Calculated properties

Ag<sub>5</sub>Br<sub>8</sub>Ga (I-4m2, no. 119) by r²SCAN+rVV10 → average atomic basin volume of silver from Bader analysis 23.2 Å³, average atomic basin volume of gallium from Bader analysis 12.8 Å³, average atomic basin volume of bromine from Bader analysis 36.7 Å³
Cl<sub>13</sub>Yb<sub>6</sub> (C2/c, no. 15) by DFT-r2SCAN → average atomic basin volume of ytterbium from Bader analysis 16.0 Å³, average atomic basin volume of chlorine from Bader analysis 28.1 Å³
Mo<sub>4</sub>Nb<sub>4</sub>W<sub>3</sub> (C2/m, no. 12) by DFT-r2SCAN → average atomic basin volume of niobium from Bader analysis 14.6 Å³, average atomic basin volume of tungsten from Bader analysis 18.5 Å³, average atomic basin volume of molybdenum from Bader analysis 16.7 Å³
V6O7F5 (C2) by r²SCAN+U → average atomic basin volume of vanadium from Bader analysis 7.9 Å³, average atomic basin volume of oxygen from Bader analysis 12.6 Å³, average atomic basin volume of fluorine from Bader analysis 11.5 Å³